First-principles data

MgCd3SeTe3 (space group P3m1, trigonal), neutral F in an interstitial position, 32-atom cell, μi = μi(pure element) by HSE06 hybrid DFT (remark: doubtful: it includes the strain energy of another functional's geometry) -> ΔEf -2.3 eV